| compound | system | theory | remark | ΔE_seg averaged per solute atom, reference most stable site in bulk Mo (negative = bound) [eV] |
|---|---|---|---|---|
| C at an asymmetric GB (Σ75, misorientation angle 52.2°, planes (3 -4 0)/(2 -11 10)) in Mo (bcc) | lowest configuration found in the search, areal density 2.69 solute atoms/nm² | r²SCAN | not checked against measurements | -2.17 |